| compound | system | functional | remark | result |
|---|---|---|---|---|
| reaction TaCpN* → Ta(Cp)* + N* on N-terminated ε-TaN(10-11) | - | RPBE//rev-vdW-DF2 | this method puts whole depositions too far uphill | energy of reaction with all species adsorbed separately 0.54 eV |
| clean W(110) | one impact of a neutral 25 eV Kr atom, incident along the normal, aimed at a point 0.1 Å from the highest W atom, on a line that passes 0.10 Å from W at the top and 1.48 Å from W 2.1 Å below the top, slab at 0 K, depths below the host's highest atom, negative above it | r²SCAN molecular dynamics | one trajectory, not a mean | instantaneous slab kinetic energy (t = 61.9 fs) 12.97 eV; instantaneous slab kinetic energy (t = 79.8 fs) 9.45 eV; instantaneous slab kinetic energy (t = 97.1 fs) 9.05 eV; instantaneous slab kinetic energy (t = 114.2 fs) 6.05 eV; instantaneous slab kinetic energy (t = 157.8 fs) 5.17 eV; instantaneous slab kinetic energy (t = 367.8 fs) 6.51 eV |
| β-Si3N4(10-10) covered with NH2 (4.5 nm⁻²) and NH (4.5 nm⁻²) | band of the N-H stretch of hydrogen-bonded NH2 bonded to Hf and Si (one mode per cell) at the reacting site after the step N-H* + HfCl4 → N-HfCl3* + HCl, 1.3 nm² cell | r²SCAN+rVV10 | the product may have lower forms | bond length averaged over the stretching bonds 1.041 Å; k_∥ (Cartesian, interatomic, along the bond) 30.3 eV/Å²; H-bond contact distance between H and N 1.82 Å |
| tetragonal strontium titanium trioxide | Au substitutional on Ti (Au_Ti), net spin 0 μB at charge +1 and 1 μB at charge 0 | HSE06 | one charge is never the lowest (negative U); depends on the cell's size; may include a distortion of the host itself; such energies were too low in their lab check | optical ionization energy (vertical) for electron detrapping from charge 0 2.76 eV; E_em^vert (h⁺ capture, initial q = 0) 0.59 eV; vertical excitation energy from the VBM to the defect level, initial charge state +1 3.31 eV |
| free-standing (111) slab of polar orthorhombic (Pca21) ZrO2 with 6 cation layers | polar axis c, with 1 × (OH⁻ added on the positive face and H⁺ added on the negative face), doped with 2 Al for Zr and 1 O vacancy per 46 Å² cell, dopants in the outermost cation layer at the polarization's positive face | PBEsol on r²SCAN+rVV10 geometries | the same calculation in r2SCAN+rVV10 missed its lab check; includes a lasting rearrangement of the host | energy change on moving Al from the slab center to the given site (negative if downhill) -0.727 eV per Al |
| interstitial H near the interface of GeO2 on Ge(001) | 0.3 Å into the amorphous GeO2 from interface 2, bonded to 1 O at charge +1, bonded to 1 O at charge -1 | r2SCAN | one site in one model; a metastable level in HSE06; includes a wider rearrangement of the stack; the H stays a proton, with its electrons on the stack's own atoms; the same calculation in HSE06 missed its lab check | 0/-1 trap level above the germanium valence band edge 0.17 eV |
| one He atom on free-standing graphene with a 16-atom hole (four rings, fused as in pyrene) whose 10 rim atoms each carry one F | - | HSE06-D3(BJ) on r²SCAN+rVV10 geometries | r2SCAN+rVV10 missed its lab check on the few such cases measured | energy of physisorption (negative if energetically favourable) -0.029 eV |
| normal spinel magnesium aluminium oxide | Ti substitutional on Mg (Ti_Mg) | DD-RSH-CAM | this method missed its lab check on levels | PL band width W(300 K) for electron capture by the +2 state 0.98 eV |
| reaction Ir(EtCp)(chd)(g) + 39/2 O3(g) → Ir(s) + C6H6(g) + 7 CO2(g) + 39/2 O2(g) + 11/2 H2O(g) | chd: 1,3-cyclohexadiene | optB88-vdW//rev-vdW-DF2 | this method missed its lab check, putting depositions too far uphill | reaction energy (electronic) -67.91 eV; free energy of reaction, ΔG_r, at 200 °C and a partial pressure of 1 bar for each gas -76.36 eV; free energy of reaction, ΔG_r, at 300 °C and a partial pressure of 1 bar for each gas -78.18 eV; free energy of reaction, ΔG_r, at 400 °C and a partial pressure of 1 bar for each gas -79.95 eV |
| interstitial H near the interface of SiO2 with Al0.25Ga0.75N of either polarity | 1.5 Å into the amorphous SiO2 from interface 1, the metal face, (0001), of Al0.25Ga0.75N against SiO2, bonded to 1 O at charge +1, bonded to 1 Ga at charge -1 | HSE06 | one site in one model; this method missed its lab check; includes rebonding | ΔQ (+1/-1) 20.1 amu^½ Å |
| monoclinic P21/c ZrO2 co-doped with La (12.5%) and W (6.25%) on the cation sublattice | stress-free, one quasi-random Zr26La4W2O64 cell | HSE06 | not checked against measurements; the monoclinic phase is strongly distorted | mean electronic dielectric constant 4.49 |
| amorphous SiO2 surface with 4.1 OH groups per nm² | loss peak (mostly the O-H stretch of hydrogen-bonded OH bonded to Si) in the infrared difference spectrum (after less before, reacting groups only, field normal to the surface, 20 cm-1 line width) of the step O-H* + O-Si(nPr)Cl2* → (O)2Si(nPr)Cl* + HCl (earlier: Si(nPr)Cl3 binds at O-H and loses Cl as HCl), 1.5 nm² cell | r²SCAN+rVV10 | not checked against measurements; one small patch, and a learned potential made the glass; the product may have lower forms | equivalent single-line IR intensity of the bleach (peak-height basis, per cell) 120 km/mol |
| cleavage of the Al–P bond by HCl in water for the AlCl2(H2O)-PH2 cluster model of AlP | 3 further explicit waters, etchant at 1 mol/L, its parts already together, a path on which the metal first binds the new group | LC-ωPBE-D3(BJ)/SMD//B3LYP-D4 | this method missed its lab check; includes the metal's uptake of water; the metal may hold too few waters | free energy of the pre-reaction complex with respect to the isolated reactants at 25 °C 1.4 kJ mol⁻¹; free energy of activation for step 1 (hydrogen transfer) relative to the separate reactants at 25 °C 10.5 kJ mol⁻¹; Gibbs free energy of Int-1 referenced to reactants at infinite separation, bond whole, no new group besides water on the metal, T = 25 °C -102.8 kJ mol⁻¹; ΔG_TS2 relative to the free reactants (Al-Cl bond forming, T = 25 °C) -50.3 kJ mol⁻¹; Gibbs free energy of the second intermediate (bond intact, new non-water ligand on the metal) relative to the separated reactants at 25 °C -83.3 kJ mol⁻¹; G(TS3, Al-P breaking) − ΣG(isolated reactants) at 25 °C -75.8 kJ mol⁻¹ |
| cubic diindium trioxide | interstitial O next to a H interstitial defect (O_i–H_i), net spin 0 μB at charge +1 and 1 μB at charge 0, in a metastable form at charge +1 | HISS | a lower electronic state was found; one charge is never the lowest (negative U); one vibration describes it poorly; from an extrapolated curve; such barriers missed their lab check, and real ones can be far lower | Marcus barrier for electron capture in charge state +1 0.46 eV |
| otherwise H-covered Al0.5Ga0.5N(0001) | reaction NH2* + H* → NH3(g) (recombinative desorption) at two neighbouring top atoms (Ga-NH2 and Ga-H), H on three top atoms in four, 1.02 nm² cell | r²SCAN+rVV10 | its k-points omit Γ, so the gap may be too wide; one random arrangement of the alloy; the surface rearranged as it relaxed | top of the slab's occupied states referenced to vacuum after the step once any gaseous product has left -5.71 eV; lowest unoccupied energy level of the product slab with respect to vacuum, without any gaseous by-product -4.20 eV |
| Si3H8 adsorbed on the CO-precovered (3.4 nm⁻²), Co/Si-terminated CoSi(100) surface | 1.17 nm² cell | rev-vdW-DF2 | this method missed its lab check on clean surfaces; it may split as it lands; an adsorbate has partly split; an adsorbed state may be short-lived | ΔΔE_ads vs. clean surface (positive = weaker binding) 1.05 eV |
| amorphous In-Ga-O with In:Ga = 1:1 | O atom (bonded to 2 In and 1 Ga at 1.92 to 2.15 Å), defect-free, quenched sample 6 | HSE06 on r²SCAN geometries | such values missed their lab check; a learned potential made the glass | ¹⁷O C_Q 4.05 MHz |
| the reaction RuCl2(CO)3(g) + 5/2 AlH(CH3)2(g) → RuAl(s) + 5/4 Al(CH3)2Cl(g) + 1/4 AlCl3(g) + 3 CO(g) + 5/2 CH4(g) | - | ωB97M(2) with measured sublimation enthalpies and rev-vdW-DF2's formation energy of the solid | the same calculation in ωB97M-V missed its lab check | 298 K reaction enthalpy -4.74 eV |
| SiH2I* on CO-precovered Ni-terminated δ-Ni2Si(100) (cell axes ordered b < a < c, 5.7 CO per nm²) | 1.05 nm² cell | r²SCAN+rVV10//rev-vdW-DF2 | the same calculation in rev-vdW-DF2 missed its lab check on clean surfaces; the layer rearranges into a higher form than its reference, and a lower one may exist | formation energy w.r.t. SiH4(g) + HI(g) + H2(g) -2.46 eV |
| substitutional H at a site 2.5 Å below the Cu(110) surface | H sits at the side of the vacancy, whose formation is included | rev-vdW-DF2 | this method missed its lab check on pure metals | H-for-Cu substitution energy vs. ½ H2(g) and bulk Cu 1.21 eV; energy change on moving the impurity to this site from an equivalent site 3.7 Å below the surface -0.11 eV |
| amorphous InGaZnO_x (In/Ga/Zn molar ratio 1/1/2) | In atom (with a share of the trapped electrons; neighbours O at 2.11, 2.12 and 2.39 Å; nearest metal Zn at 2.68 Å; 1.38 Å from the defect) at an O vacancy with one H 4.8 Å away (charge -1; as H on metal; the missing O was bonded to 1 In and 2 Zn; the metals nearest to the vacant site are In at 1.4 Å, Zn at 2.0 Å, Zn at 2.5 Å, Zn at 3.1 Å and Zn at 3.3 Å) | r²SCAN ΔSCF | not checked against measurements; a learned potential made the glass; metals trap two of the electrons, and in HSE06 such forms are almost never as stable as charge +1; without the cell's charged background, about 0.2 eV higher per unit of positive charge | In 3d binding energy relative to the average for indium in the defect-free film -0.60 eV |
| amorphous InGaZnO_x (In/Ga/Zn molar ratio 10/1/1) | O atom (bonded to 3 In and 1 Zn; 2.88 Å from the defect) at interstitial H (charge -1; as H on metal; nearest metals In at 1.7 Å, Zn at 2.2 Å, Ga at 3.0 Å, In at 3.1 Å and In at 3.5 Å) | r2SCAN | such values missed their lab check; a learned potential made the glass; usually not the lowest form at this charge; includes a lasting rearrangement of the glass | ¹⁷O C_Q 2.45 MHz; EFG tensor asymmetry 0.46 |
| zircon (ZrSiO4) | Ir substitutional on Si (Ir_Si) | DD-RSH-CAM | a further charge may be stable | most positive stable charge 3 e; lowest stable net charge -5 e |
| hydroxylated monoclinic HfO2(-111) with terminal and bridging OH densities of 2.3 and 2.3 nm⁻² respectively | band of the antisymmetric S-O stretch of O bonded to Hf and S (one mode per cell) at the reacting site after the step OH* + MeSO3H → O3SMe* + H2O, 1.3 nm² cell | PBEsol | not checked against measurements; the product may have lower forms | integrated IR absorption intensity per cell, polarised along the surface normal 3.9 km/mol |
| polar orthorhombic (Pca21) HfO2 with Be on 3.12% of the cation sites and compensating vacancies on 1.56% of the O sites | (001) film at 0% biaxial strain, one quasi-random Hf31BeO63 cell, uniform polarization reversal with oxygen crossing the cation planes, through Pbcm | r2SCAN | the same calculation in r2SCAN+rVV10 missed its lab check; real films switch at far lower fields | E_c (intrinsic, max. path slope, forward) 26.2 MV/cm; ideal coercive field from the steepest point of the switching energy profile, backward 18.4 MV/cm |
| (110)-oriented CoF2 surface | reaction Co* + F* + CH4(g) → Co(CH3)* + HF(g) at a top Co atom (originally bonded to 5 F), 1.25 nm² cell | r²SCAN+rVV10 | not checked against measurements | reaction energy of ligand uptake 2.26 eV |
| clean Pt(111) | ordered monolayer of the carboxylic acid C7H6O2 (R-COOH → RCOO* + ½ H2, R = phenyl), 5 molecules per nm², 2 per cell | rev-vdW-DF2 | this kind of calculation missed its lab check; such tilts were far too large | average inclination of the tails to the substrate normal 5.5 degrees |
| gaseous MoI2 | name: molybdenum diiodide | binary-encounter-Bethe (BEB) theory on G0W0 levels//ωB97X-D3(BJ) | not checked against measurements | total electron-impact ionization cross section Q_ion(10 eV) 0.439 Å²; total electron-impact ionization cross section Q_ion(12 eV) 2.57 Å²; total electron-impact ionization cross section Q_ion(15 eV) 6.09 Å²; total electron-impact ionization cross section Q_ion(20 eV) 10.3 Å²; total electron-impact ionization cross section Q_ion(30 eV) 14.9 Å²; total electron-impact ionization cross section Q_ion(50 eV) 17.2 Å² |
| 2H-aluminium nitride | Be substitutional on Al next to a B substitutional on Al (Be_Al–B_Al), charge 0, C1 symmetry, local vibrational mode: the only one, in a phonon gap | r2SCAN | - | kinetic energy distribution (KED) fraction for the B atom in the defect 0.16; fractional contribution to the kinetic energy of the mode from one nitrogen atom located 1.66 Å from the defect boron 0.15; fractional contribution to the kinetic energy of the mode from one nitrogen atom located 1.65 Å from the defect boron 0.08; fractional contribution to the kinetic energy of the mode from one nitrogen atom located 1.60 Å from the defect boron 0.04; fractional contribution to the kinetic energy of the mode from one nitrogen atom located 1.68 Å from the defect boron 0.03; fractional contribution to the kinetic energy of the mode from one nitrogen atom located 1.70 Å from the defect beryllium 0.02 |
| the reaction Cu(cyclo[CCHCHCHCH])(P(CH3)3)* → Cu(P(CH3)3)* + cyclo[CCHCHCHCH]* on Al/Cu-terminated θ-CuAl2(101) | - | optB88-vdW//rev-vdW-DF2 | the same calculation in rev-vdW-DF2 missed its lab check | forward activation barrier from the adsorbed reactant 0.11 eV |
| OH-terminated 4H-SiC(0001) (one OH per surface Si atom) | F atom (in CHF2; bonded to C; one of 2 alike) of reacted CF2 (turned into CHF2 (with H from the slab, on O)), coverage 1.02 per nm² | HSE06 ΔSCF on r²SCAN+rVV10 geometries | not checked against measurements; an idealized termination; other products may be lower | F 1s core-level shift (CLS) from the line of F bound to C in gas-phase CF2 -3.61 eV |
| amorphous In-Zn-O with In:Zn = 1:2 | O atom (bonded to 2 In and 2 Zn at 2.04 to 2.13 Å), defect-free, quenched sample 6 | r2SCAN | such values missed their lab check; a learned potential made the glass; the sign means little, as η is near 1 | ¹⁷O C_Q -2.04 MHz; EFG tensor asymmetry 0.96 |